1. Cu2HgGeSeS3 (Cm), Al on Ge's site: r²SCAN with HSE06 band edges charge-state transition level (-1/0) referenced to the VBM 0.04 eV, charge-state transition level (-1/0) under the CBM 0.90 eV